First-principles data

reaction Al(iPr-amd)(C2H5)2* → Al(C2H5)2* + iPr-amd* on Al/Cu-terminated θ-CuAl2(101), iPr-amd: N,N'-diisopropylacetamidinate; r²SCAN+rVV10//rev-vdW-DF2 (remark: this method puts whole depositions too far uphill); reaction energy relative to isolated adsorbed species, without coadsorbate interactions -0.14 eV